Computed values

Q: What does harmonic transition-state theory on RPBE//rev-vdW-DF2 give for the elementary step SiH2SiH2_ad → 2 SiH2_ad on Si-terminated NbSi2(10-12)?
A: The log10(k_rev/s⁻¹) at 300 °C, per site at unit coverages is 8.1.

Task: estimate the harmonic transition-state theory on RPBE//rev-vdW-DF2 result for Al(CH3)2Br* → Al(CH3)2* + Br* on W(110) (remark: no saddle was found on the path; a reactant or product has no intact minimum).
Answer: log10(k_rev/s⁻¹) at 300 °C, per site at unit coverages 10.7

Q: What does harmonic transition-state theory on RPBE//rev-vdW-DF2 give for the reaction Zn(C2H5)(acac)* → Zn(acac)* + C2H5* on Rh(111) (acac: acetylacetonate)?
A: The log10(k_rev/s⁻¹) at 300 °C, per site at unit coverages is 10.4 and the log10 of the reactive sticking coefficient at 300 °C is -8.8.

Task: estimate the harmonic transition-state theory on RPBE//rev-vdW-DF2 result for the reaction Ru(cyclo[C(CHCH3)CHCHCHCH])(dmpd)* → Ru(dmpd)* + cyclo[C(CHCH3)CHCHCHCH]* on Ru(10-11) (dmpd: 2,4-dimethylpentadienyl) (remark: the barrier may be too low, as DFT didn't follow the whole path; the saddle is mainly another motion than the bond's breaking).
Answer: log10(k_rev/s⁻¹) at 300 °C, per site at unit coverages -0.1

Task: estimate the harmonic transition-state theory on optB88-vdW//rev-vdW-DF2 result for the reaction SiCl(CH3)2* → Si(CH3)2* + Cl* on Mo(110) (remark: the same calculation in rev-vdW-DF2 missed its lab check on barriers; no saddle was found on the path; a reactant or product has no intact minimum).
Answer: log10(k_rev/s⁻¹) at 300 °C, per site at unit coverages 6.6

Q: What does harmonic transition-state theory on optB88-vdW//rev-vdW-DF2 give for the elementary step MoOBr2* → MoOBr* + Br* on Si-terminated MoSi2(10-11) (hexagonal phase) (remark: the same calculation in rev-vdW-DF2 missed its lab check on barriers; the surface itself rearranges)?
A: The log10(k_rev/s⁻¹) at 300 °C, per site at unit coverages is 5.7.

Q: What does harmonic transition-state theory on optB88-vdW//rev-vdW-DF2 give for CH3NH2* → CH2NH2* + H* on the Al-terminated RuAl(100) surface (remark: the same calculation in rev-vdW-DF2 missed its lab check on barriers)?
A: The log10(k_rev/s⁻¹) at 300 °C, per site at unit coverages is -0.9 and the log10 of the reactive sticking coefficient at 300 °C is -7.1.

Task: estimate the harmonic transition-state theory on r²SCAN+rVV10//rev-vdW-DF2 result for Co(CH3)Cl* dissociation into CoCl* and CH3* on the Al/Co-terminated CoAl(110) surface (remark: the same calculation in rev-vdW-DF2 missed its lab check on barriers; the energy of spin polarization is rev-vdW-DF2's; the program warned about an electronic state; may be too high, as its change with spin is borrowed; the slab's lower magnetic state isn't used).
Answer: log10(k_rev/s⁻¹) at 300 °C, per site at unit coverages 6.4

Q: What does harmonic transition-state theory on optB88-vdW//rev-vdW-DF2 give for the reaction AlCpI* → AlI* + (Cp)* on Al-terminated Al3Ta(110) (remark: the same calculation in rev-vdW-DF2 missed its lab check on barriers; the surface itself rearranges)?
A: The log10(k_rev/s⁻¹) at 300 °C, per site at unit coverages is 10.1.

Task: estimate the harmonic transition-state theory on RPBE//rev-vdW-DF2 result for Ir(C2H5)Cl2* dissociation into IrCl2* and C2H5* on Ir(111) (remark: a bond is so stretched that an adsorbate may be little more than its pieces; only an estimate, as no saddle converged).
Answer: log10(k_rev/s⁻¹) at 300 °C, per site at unit coverages 5.2

Task: estimate the harmonic transition-state theory on optB88-vdW//rev-vdW-DF2 result for the reaction CH3NH2* → CH2NH2* + H* on Mo/N-terminated β-Mo2N(001) (remark: the same calculation in rev-vdW-DF2 missed its lab check on barriers; the program warned about an electronic state).
Answer: log10(k_rev/s⁻¹) at 300 °C, per site at unit coverages 4.1

Q: What does harmonic transition-state theory on RPBE//rev-vdW-DF2 give for the reaction Cu(acac)2* + O* → Cu(CH3C(O)CHC(CH2)O)(acac)* + OH* on Cu(111) (acac: acetylacetonate) (remark: the barrier may be too low, as DFT didn't follow the whole path)?
A: The log10(k_rev/s⁻¹) at 300 °C, per site at unit coverages is 8.5.

Q: What does harmonic transition-state theory on optB88-vdW//rev-vdW-DF2 give for the reaction Cu(cyclo[CCH2CH2CHCHCH2CH2CH])(hfac)* → Cu(hfac)* + cyclo[CCH2CH2CHCHCH2CH2CH]* on Al-terminated θ-CuAl2(001) (hfac: hexafluoroacetylacetonate) (remark: the same calculation in rev-vdW-DF2 missed its lab check on barriers; the saddle has no imaginary mode on a rigid slab)?
A: The log10(k_rev/s⁻¹) at 300 °C, per site at unit coverages is -0.6.

Q: What does harmonic transition-state theory on r²SCAN+rVV10//rev-vdW-DF2 give for the reaction Hf(N(CH3)2)* + H* → Hf* + HN(CH3)2* on Si-terminated HfSi(210) (axes b < c < a) (remark: the same calculation in rev-vdW-DF2 missed its lab check on barriers; only an estimate, as no saddle converged)?
A: The log10(k_rev/s⁻¹) at 300 °C, per site at unit coverages is 7.6.

Q: What does harmonic transition-state theory on RPBE//rev-vdW-DF2 give for the reaction Si3H8* → SiH3SiHSiH3* + H* on Si-terminated PtSi(011) (axes b < a < c)?
A: The log10(k_rev/s⁻¹) at 300 °C, per site at unit coverages is -0.9 and the log10 of the reactive sticking coefficient at 300 °C is -8.3.

Q: What does harmonic transition-state theory on RPBE//rev-vdW-DF2 give for the reaction Ti(cyclo[CCHCHCHCH])Cl3* → TiCl3* + cyclo[CCHCHCHCH]* on Al-terminated γ-TiAl(110) (remark: may include the slab's own magnetism)?
A: The log10(k_rev/s⁻¹) at 300 °C, per site at unit coverages is 13.0.